compound, system, theory, remark, result
CH4(ads) on surface-fluorinated monoclinic-phase ZrO2(-111) with 18.0 F per 100 Å², "molecular adsorption, coverage 0.75 nm⁻²", ωB97M-V//r²SCAN+rVV10, "not checked against measurements; the surface is metastable, as it has a lower form", adsorption energy (negative if bound) -0.20 eV
SiH4 adsorbed on Ir(111) precovered with 13.6 F per nm², 1.03 nm² cell, optB88-vdW//rev-vdW-DF2, the same calculation in rev-vdW-DF2 missed its lab check on clean surfaces; an adsorbed state may be short-lived; it may split as it lands, adsorption energy (negative if bound) -1.49 eV
"CH3 on the Al-precovered (13.8 atoms nm⁻²), Al/Sc-terminated Al3Sc(111) surface", cell cross-section 1.16 nm^2, optB88-vdW//rev-vdW-DF2, the same calculation in rev-vdW-DF2 missed its lab check on clean surfaces, adsorption energy (negative if bound) -2.05 eV; change in adsorption energy from the clean surface (positive if weaker) 0.10 eV
C6H6 on Al-terminated Al3Ti(110), -, r²SCAN+rVV10//rev-vdW-DF2, the same calculation in rev-vdW-DF2 missed its lab check, adsorption energy (negative if bound) -0.52 eV; formation energy (against CH4(g) and H2(g)) 6.75 eV